At the r2SCAN level, Mg₄OTe₃ [R3m, rhombohedral] shows a computed bandgap of 1.30 eV.